DFT results

Q: What does r2SCAN+rVV10 + harmonic transition-state theory on rescaled r2SCAN geometries and vibrations give for P hopping between interstitial positions in WSi2 (No. 139) (kick-out path with P replacing lattice Si, slowest axis, lying in the (001) plane) (remark: not checked against measurements; most of the impurity would be trapped at vacancies, so a measured diffusivity would be lower; reaching this path from the most stable site may cost more)?
A: The log10 of the diffusion coefficient in m²/s at 100 °C is -27.3, the log10 of the diffusion coefficient in m²/s at 400 °C is -18.0, the log10 of the diffusion coefficient in m²/s at 800 °C is -13.7, the activation energy for diffusion from the Arrhenius slope at 400 °C is 1.55 eV and the log₁₀[D₀/(m² s⁻¹)] at 400 °C is -6.4.

Task: estimate the RPBE + harmonic transition-state theory on rescaled r2SCAN geometries and vibrations result for N hopping between interstitial positions in CoSi (No. 198) (remark: not checked against measurements).
Answer: log10 of the diffusion coefficient in m²/s at 100 °C -18.8, log10 of the diffusion coefficient in m²/s at 400 °C -13.4, log10 of the diffusion coefficient in m²/s at 800 °C -11.0, activation energy for diffusion from the Arrhenius slope at 400 °C 0.89 eV and log₁₀[D₀/(m² s⁻¹)] at 400 °C -6.8

Q: What does r2SCAN+rVV10 + harmonic transition-state theory on rescaled r2SCAN geometries and vibrations give for S hopping between interstitial positions in TiAl3 (No. 139) (direction of minimum diffusion coefficient: [001]) (remark: not checked against measurements; one saddle of the network is mostly a move of host atoms, with an assumed prefactor; most of the impurity would be trapped at vacancies, so a measured diffusivity would be lower)?
A: The log10 of the diffusion coefficient in m²/s at 100 °C is -18.9, the log10 of the diffusion coefficient in m²/s at 400 °C is -12.6, the log10 of the diffusion coefficient in m²/s at 800 °C is -9.6, the activation energy for diffusion from the Arrhenius slope at 400 °C is 1.06 eV and the log₁₀[D₀/(m² s⁻¹)] at 400 °C is -4.6.

Q: What does r2SCAN + harmonic transition-state theory give for an extra He atom in amorphous Ti42Si8N50 (mean over cells, no tunneling) (remark: not checked against measurements; a cell of the glass isn't fully settled; the settled glass's own saddles weren't calculated, which makes the barrier unsure; a most stable site has a host atom moved to another place, and a lower one may have been missed; mostly host atoms move at a saddle, so the prefactor is poor; for H in metallic glasses such barriers are mostly above the measured ones; a learned potential made the glass; may be off by several orders of magnitude)?
A: The log10 of the diffusion coefficient in m²/s at 25 °C is -42.9, the log10 of the diffusion coefficient in m²/s at 100 °C is -35.7 and the log10 of the diffusion coefficient in m²/s at 400 °C is -22.9.

Q: What does RPBE + harmonic transition-state theory on rescaled r2SCAN geometries and vibrations give for an excess fluorine atom in a-Ta50N32O18 (over-barrier hopping only, averaged over simulation cells) (remark: not checked against measurements; a site's energy may be too low, if the glass itself settled; a cell of the glass isn't fully settled; the settled glass's own saddles weren't calculated, which makes the barrier unsure; a most stable site has a host atom moved to another place, and a lower one may have been missed; for H in metallic glasses such barriers are mostly above the measured ones; a learned potential made the glass; may be off by several orders of magnitude)?
A: The log10 of the diffusion coefficient in m²/s at 25 °C is -54.8, the log10 of the diffusion coefficient in m²/s at 100 °C is -45.1 and the log10 of the diffusion coefficient in m²/s at 400 °C is -28.0.

Task: estimate the RPBE + harmonic transition-state theory on rescaled r2SCAN geometries and vibrations result for N hopping between interstitial positions in Au (No. 225) (remark: the same calculation in r2SCAN missed its lab check on diffusivities).
Answer: log10 of the diffusion coefficient in m²/s at 100 °C -14.7, log10 of the diffusion coefficient in m²/s at 400 °C -10.9, log10 of the diffusion coefficient in m²/s at 800 °C -9.1, activation energy for diffusion from the Arrhenius slope at 400 °C 0.63 eV and log₁₀[D₀/(m² s⁻¹)] at 400 °C -6.2

Q: What does r2SCAN+rVV10 + harmonic transition-state theory on rescaled r2SCAN geometries and vibrations give for F migration by the interstitial mechanism in Mo2C (Pbcn) (in the slowest direction, along [100]) (remark: not checked against measurements)?
A: The log10 of the diffusion coefficient in m²/s at 100 °C is -33.5, the log10 of the diffusion coefficient in m²/s at 400 °C is -21.7, the log10 of the diffusion coefficient in m²/s at 800 °C is -16.3, the activation energy for diffusion from the Arrhenius slope at 400 °C is 1.95 eV and the log₁₀[D₀/(m² s⁻¹)] at 400 °C is -7.1.

Task: estimate the r2SCAN + harmonic transition-state theory result for an excess nitrogen atom in a-W2C (over-barrier hopping only, averaged over simulation cells) (remark: not checked against measurements; a most stable site has a host atom moved to another place, and a lower one may have been missed; the chain of hops may not join up in DFT; for H in metallic glasses such barriers are mostly above the measured ones; a learned potential made the glass; may be off by several orders of magnitude).
Answer: log10 of the diffusion coefficient in m²/s at 25 °C -52.0, log10 of the diffusion coefficient in m²/s at 100 °C -42.8 and log10 of the diffusion coefficient in m²/s at 400 °C -26.6

Q: What does r2SCAN + harmonic transition-state theory give for He hopping between interstitial positions in Ni2Al3 (No. 164) (direction of maximum diffusivity, which lies in the (001) plane) (remark: not checked against measurements)?
A: The log10 of the diffusion coefficient in m²/s at 100 °C is -37.3, the log10 of the diffusion coefficient in m²/s at 400 °C is -22.9, the log10 of the diffusion coefficient in m²/s at 800 °C is -16.2, the activation energy for diffusion from the Arrhenius slope at 400 °C is 2.40 eV and the log₁₀[D₀/(m² s⁻¹)] at 400 °C is -5.0.

Q: What does r2SCAN+rVV10 + harmonic transition-state theory on rescaled r2SCAN geometries and vibrations give for C hopping between interstitial positions in TiB2 (No. 191) (direction of minimum diffusion coefficient: [001]) (remark: not checked against measurements; one hop wasn't confirmed by a DFT saddle, so a barrier may be higher; most of the impurity would be trapped at vacancies, so a measured diffusivity would be lower; reaching this path from the most stable site may cost more)?
A: The log10 of the diffusion coefficient in m²/s at 100 °C is -14.8, the log10 of the diffusion coefficient in m²/s at 400 °C is -10.9, the log10 of the diffusion coefficient in m²/s at 800 °C is -9.2, the activation energy for diffusion from the Arrhenius slope at 400 °C is 0.64 eV and the log₁₀[D₀/(m² s⁻¹)] at 400 °C is -6.1.

Q: What does RPBE + harmonic transition-state theory on rescaled r2SCAN geometries and vibrations give for F hopping between interstitial positions in Ta2AlC (No. 194) (direction of minimum diffusion coefficient: [001]) (remark: not checked against measurements; one saddle of the network is mostly a move of host atoms, with an assumed prefactor)?
A: The log10 of the diffusion coefficient in m²/s at 100 °C is -110.6, the log10 of the diffusion coefficient in m²/s at 400 °C is -63.8, the log10 of the diffusion coefficient in m²/s at 800 °C is -42.1, the activation energy for diffusion from the Arrhenius slope at 400 °C is 7.77 eV and the log₁₀[D₀/(m² s⁻¹)] at 400 °C is -5.6.

Task: estimate the RPBE + harmonic transition-state theory on rescaled r2SCAN geometries and vibrations result for Ar hopping between interstitial positions in RuO2 (No. 136) (in the direction of most rapid transport, [001]) (remark: not checked against measurements; run without spin, though r2SCAN would give the crystal moments; the small cell strains the interstitial, raising its energy; most of the impurity would be trapped at vacancies, so a measured diffusivity would be lower; reaching this path from the most stable site may cost more).
Answer: log10 of the diffusion coefficient in m²/s at 100 °C -22.5, log10 of the diffusion coefficient in m²/s at 400 °C -15.9, log10 of the diffusion coefficient in m²/s at 800 °C -12.9, activation energy for diffusion from the Arrhenius slope at 400 °C 1.09 eV and log₁₀[D₀/(m² s⁻¹)] at 400 °C -7.7

Task: estimate the RPBE + harmonic transition-state theory on rescaled r2SCAN geometries and vibrations result for S hopping between interstitial positions in RhSi (No. 62) (S displaces a lattice Si atom and takes its site en route, slowest direction [100]) (remark: not checked against measurements; most of the impurity would be trapped at vacancies, so a measured diffusivity would be lower).
Answer: log10 of the diffusion coefficient in m²/s at 100 °C -22.1, log10 of the diffusion coefficient in m²/s at 400 °C -14.9, log10 of the diffusion coefficient in m²/s at 800 °C -11.6, activation energy for diffusion from the Arrhenius slope at 400 °C 1.18 eV and log₁₀[D₀/(m² s⁻¹)] at 400 °C -6.1

Q: What does r2SCAN + harmonic transition-state theory give for an excess carbon atom in a-W64B20N16 (over-barrier hopping only, averaged over simulation cells) (remark: not checked against measurements; a cell of the glass isn't fully settled; the settled glass's own saddles weren't calculated, which makes the barrier unsure; an unconverged hop may be higher; a site's energy may be too low, if the glass itself settled; a most stable site has a host atom moved to another place, and a lower one may have been missed; for H in metallic glasses such barriers are mostly above the measured ones; a learned potential made the glass; may be off by several orders of magnitude)?
A: The log10 of the diffusion coefficient in m²/s at 25 °C is -52.4, the log10 of the diffusion coefficient in m²/s at 100 °C is -43.2 and the log10 of the diffusion coefficient in m²/s at 400 °C is -26.8.

Task: estimate the r2SCAN + harmonic transition-state theory result for He migration by the interstitial mechanism in IrAl (Pm-3m) (remark: not checked against measurements; the real crystal is probably full of vacancies, unlike this ideal one; most of the impurity would be trapped at vacancies, so a measured diffusivity would be lower).
Answer: log10 of the diffusion coefficient in m²/s at 100 °C -18.4, log10 of the diffusion coefficient in m²/s at 400 °C -12.9, log10 of the diffusion coefficient in m²/s at 800 °C -10.3, activation energy for diffusion from the Arrhenius slope at 400 °C 0.91 eV and log₁₀[D₀/(m² s⁻¹)] at 400 °C -6.0

Task: estimate the PBEsol + harmonic transition-state theory on rescaled r2SCAN geometries and vibrations result for an extra B atom in amorphous Ru50Ta50 (mean over cells, no tunneling) (remark: not checked against measurements; one hop may have a higher saddle; an unconverged hop may be higher; a learned potential made the glass; may be off by several orders of magnitude).
Answer: log10 of the diffusion coefficient in m²/s at 25 °C -40.4, log10 of the diffusion coefficient in m²/s at 100 °C -33.6 and log10 of the diffusion coefficient in m²/s at 400 °C -21.6

Q: What does r2SCAN + harmonic transition-state theory give for B hopping between interstitial positions in WC (No. 187) (B displaces a lattice C atom and takes its site en route, slowest direction [001]) (remark: not checked against measurements; a lower path may have been missed)?
A: The log10 of the diffusion coefficient in m²/s at 100 °C is -79.3, the log10 of the diffusion coefficient in m²/s at 400 °C is -46.5, the log10 of the diffusion coefficient in m²/s at 800 °C is -31.3, the activation energy for diffusion from the Arrhenius slope at 400 °C is 5.44 eV and the log₁₀[D₀/(m² s⁻¹)] at 400 °C is -5.8.

Task: estimate the r2SCAN+rVV10 + harmonic transition-state theory on rescaled r2SCAN geometries and vibrations result for C hopping between interstitial positions in TiAlN2 (No. 141) (C on the N site with that N atom displaced, slowest direction, along [001]) (remark: not checked against measurements; most of the impurity would be trapped at vacancies, so a measured diffusivity would be lower).
Answer: log10 of the diffusion coefficient in m²/s at 100 °C -39.7, log10 of the diffusion coefficient in m²/s at 400 °C -24.7, log10 of the diffusion coefficient in m²/s at 800 °C -17.7, activation energy for diffusion from the Arrhenius slope at 400 °C 2.50 eV and log₁₀[D₀/(m² s⁻¹)] at 400 °C -6.0

Task: estimate the r2SCAN + harmonic transition-state theory result for I hopping between interstitial positions in RuSi (No. 221) (resting state: I_Si + kicked-out Si) (remark: not checked against measurements; the small cell strains the interstitial, raising its energy; the small cell strains the saddle, raising its energy; one saddle of the network is mostly a move of host atoms, with an assumed prefactor; most of the impurity would be trapped at vacancies, so a measured diffusivity would be lower).
Answer: log10 of the diffusion coefficient in m²/s at 100 °C -32.0, log10 of the diffusion coefficient in m²/s at 400 °C -21.1, log10 of the diffusion coefficient in m²/s at 800 °C -16.1, activation energy for diffusion from the Arrhenius slope at 400 °C 1.80 eV and log₁₀[D₀/(m² s⁻¹)] at 400 °C -7.7

Task: estimate the RPBE + harmonic transition-state theory on rescaled r2SCAN geometries and vibrations result for Br hopping between interstitial positions in RhAl (No. 221) (remark: not checked against measurements; the small cell strains the interstitial, raising its energy; the small cell strains the saddle, raising its energy; most of the impurity would be trapped at vacancies, so a measured diffusivity would be lower).
Answer: log10 of the diffusion coefficient in m²/s at 100 °C -15.6, log10 of the diffusion coefficient in m²/s at 400 °C -11.9, log10 of the diffusion coefficient in m²/s at 800 °C -10.1, activation energy for diffusion from the Arrhenius slope at 400 °C 0.63 eV and log₁₀[D₀/(m² s⁻¹)] at 400 °C -7.2

Task: estimate the RPBE + harmonic transition-state theory on rescaled r2SCAN geometries and vibrations result for P hopping between interstitial positions in NiSi (No. 62) (P on the Si site with that atom kicked out in the ground state, along the fastest diffusion direction, [010]) (remark: not checked against measurements; the lowest interstitial has a host atom off its site, which may take a high barrier to reach; in the undisturbed crystal it would dissolve less, bind to vacancies much more strongly and perhaps move faster; one saddle of the network is mostly a move of host atoms, with an assumed prefactor; most of the impurity would be trapped at vacancies, so a measured diffusivity would be lower; reaching this path from the most stable site may cost more).
Answer: log10 of the diffusion coefficient in m²/s at 100 °C -26.9, log10 of the diffusion coefficient in m²/s at 400 °C -18.1, log10 of the diffusion coefficient in m²/s at 800 °C -14.0, activation energy for diffusion from the Arrhenius slope at 400 °C 1.47 eV and log₁₀[D₀/(m² s⁻¹)] at 400 °C -7.1

Task: estimate the r2SCAN + harmonic transition-state theory result for an extra Br atom in amorphous Ti35Si22N43 (mean over cells, no tunneling) (remark: not checked against measurements; a site's energy may be too low, if the glass itself settled; a saddle's energy may be too low, if the glass itself settled; a most stable site has a host atom moved to another place, and a lower one may have been missed; leaves out a cell with no converged saddle; for H in metallic glasses such barriers are mostly above the measured ones; a learned potential made the glass; may be off by several orders of magnitude).
Answer: log10 of the diffusion coefficient in m²/s at 25 °C -89.9, log10 of the diffusion coefficient in m²/s at 100 °C -73.3 and log10 of the diffusion coefficient in m²/s at 400 °C -43.9

Q: What does PBEsol + harmonic transition-state theory on rescaled r2SCAN geometries and vibrations give for He hopping between interstitial positions in Ta (No. 136) (along the fastest diffusion direction, nearly isotropic) (remark: not checked against measurements)?
A: The log10 of the diffusion coefficient in m²/s at 100 °C is -12.8, the log10 of the diffusion coefficient in m²/s at 400 °C is -10.0, the log10 of the diffusion coefficient in m²/s at 800 °C is -8.6, the activation energy for diffusion from the Arrhenius slope at 400 °C is 0.46 eV and the log₁₀[D₀/(m² s⁻¹)] at 400 °C is -6.5.

Task: estimate the r2SCAN + harmonic transition-state theory on rescaled RPBE geometries and vibrations result for Cl migration by the interstitial mechanism in Fe (Im-3m) (ferromagnetic) (remark: not checked against measurements; the small cell strains the interstitial, raising its energy; the small cell strains the saddle, raising its energy; this functional tends to overestimate metals' moments; most of the impurity would be trapped at vacancies, so a measured diffusivity would be lower).
Answer: log10 of the diffusion coefficient in m²/s at 100 °C -12.8, log10 of the diffusion coefficient in m²/s at 400 °C -10.3, log10 of the diffusion coefficient in m²/s at 800 °C -9.1, activation energy for diffusion from the Arrhenius slope at 400 °C 0.43 eV and log₁₀[D₀/(m² s⁻¹)] at 400 °C -7.1